Crystal  Case  Method  Remark  IAO partial charge on C in the ground state [e]
SiO2 on the (0001) and (000-1) surfaces of 4H-SiC  C atom (bonded to 1 C at 1.47 Å and 3 Si at 1.83 to 1.92 Å; bonded to the added C; 3.4 Å into the 4H-SiC from the interface at the C face (000-1) of 4H-SiC) at interstitial C (charge -1; spin moment 1 μB; 2.2 Å into the 4H-SiC from the interface at the C face (000-1) of 4H-SiC) in a stack  hybrid DFT (HSE06)  one small model of the interface  -0.80